First-principles data

DFT-r2SCAN predicts that Ag2P3 (C2/m) has an enthalpy of formation of -0.03 eV/atom. DFT-HSE06 gives alpha-gallium sesquioxide an enthalpy of formation of -1.93 eV/atom. When Ga2O3 (C2/m) is measured, the formation enthalpy is -259.9 kcal/mol (298 K). DFT-r2SCAN predicts that AlGe2Rh2 (P-3m1, #164) has an enthalpy of formation of -0.56 eV/atom. BEEF-vdW gives Al6Fe5 (I4/mmm, #139) an enthalpy of formation of -0.30 eV/atom. DFT-r2SCAN gives GePdTb (Imm2, #44) an enthalpy of formation of -1.06 eV/atom. DFT-r2SCAN predicts that La2O5Sn (Pnma, #62) has an enthalpy of formation of -3.04 eV/atom. r2SCAN+rVV10 gives BaIn2Sb4 (Pnma, #62) an enthalpy of formation of -0.50 eV/atom. DFT-HSE06 gives NbO4Sn (C2/c, #15) an enthalpy of formation of -2.18 eV/atom.